formula; space group; functional; result
Zn2VO4; Imma; r²SCAN+rVV10; magnetic moment per atom 0.00 Bohr magnetons per atom
CuAl2AsSe2; #119; r²SCAN+rVV10; mean atomic volume 21.8 Å³ per atom